DFT results

Within DFT-r2SCAN, Sn3Ca2O8 (#166) is found to have a heat of formation of -2.3 eV/atom.
TiHf3Pb4O12 (#7) was studied in DFT-r2SCAN, where its heat of formation equals -2.7 eV/atom.
Within DFT-r2SCAN, Zr5YN6 (#12) is found to have a heat of formation of -1.9 eV/atom.
ZrHfO4 (#115) was studied in DFT-r2SCAN, where its heat of formation equals -3.7 eV/atom.
Within DFT-r2SCAN, Re2BiO6 (#15) is found to have a heat of formation of -1.6 eV/atom.
Within r2SCAN+rVV10, Na3Te2I (P63/mmc) is found to have a heat of formation of -1.0 eV/atom.
FeBaO3 (#194) was studied in DFT-r2SCAN, where its heat of formation equals -2.2 eV/atom.
Within DFT-r2SCAN, Ir2Ba3O9 (#167) is found to have a heat of formation of -1.9 eV/atom.
Within DFT-HSE06, Cd5HgO6 (#12) is found to have a heat of formation of -0.9 eV/atom.
TlCs2As3P4 (#9) was studied in r2SCAN+rVV10, where its heat of formation equals -0.3 eV/atom.
Within DFT-r2SCAN, InAgSr2AsPH2 (#160) is found to have a heat of formation of -0.6 eV/atom.
Within DFT-r2SCAN, GaInTeSe (#160) is found to have a heat of formation of -0.6 eV/atom.
Ruddlesden–Popper V2Sr3O7 was studied in DFT-r2SCAN, where its heat of formation equals -3.0 eV/atom.
Within DFT-r2SCAN, AlLuO3 (#206) is found to have a heat of formation of -3.6 eV/atom.
Experiment gives TiN (Fm-3m) a formation enthalpy of -337.86 kJ/mol, or -1.7508 eV/atom (298 K). Within DFT-r2SCAN, TiN (#194) is found to have a heat of formation of -1.9 eV/atom.
Li5ErO4 (P2/c) was studied in DFT-r2SCAN, where its heat of formation equals -2.5 eV/atom.
Au2CaSi2 (#139) was studied in DFT-PBEsol, where its heat of formation equals -0.5 eV/atom.
ZrMgCu2O4 (#12) was studied in DFT-r2SCAN, where its heat of formation equals -2.3 eV/atom.
Within DFT-r2SCAN, CdMg2As2 (#142) is found to have a heat of formation of -0.6 eV/atom.
KPt2S3 (R-3m) was studied in r2SCAN+rVV10, where its heat of formation equals -0.8 eV/atom.
Within DFT-r2SCAN, Ti3Mo3Ga2 (R32) is found to have a heat of formation of -0.3 eV/atom.
Within r2SCAN+U, TiAlBO5 (#14) (no spin) is found to have a heat of formation of -3.1 eV/atom.
Within DFT-r2SCAN, Ac2O2(O2) (C2/m) is found to have a heat of formation of -3.0 eV/atom.
WBa2O5 (#108) was studied in DFT-r2SCAN, where its heat of formation equals -2.9 eV/atom.